Simulation summary

According to r2SCAN molecular dynamics, the recoil ejection of MoF from the surface of initially clean Mo(110) surface with F at a coverage of 4.8 × 10¹⁴ cm⁻² (outward-normal kick to the whole MoF group incl. shared ligands, 10 Mo-Mo, 1 Mo-F and 2 F-Mo bonds to the surface, Mo 1.37 Å below the highest atom, 0.84 nm² cell, 0 K) (remark: this method missed its lab check on differences between elements' cohesive energies; it probably has to squeeze past another atom; the threshold for a recoil of one of its atoms alone could be quite different) has a threshold recoil energy of 9.55 eV and a ratio of the threshold recoil energy to the frozen-atom removal energy of 1.12.

At the r2SCAN+rVV10 level, the band of the bend of OH bonded to two Ir (2 modes per cell) at the reacting site before the step OH* → O* + H* (earlier: OH is adsorbed alone) on clean (111) surface of iridium (slab model with a cell area of 1.0 nm²) (remark: such values missed their lab check in r2SCAN+rVV10) shows a harmonic wavenumber of the band's lowest mode of 743 cm-1 and a harmonic wavenumber of the band's highest mode of 753 cm-1.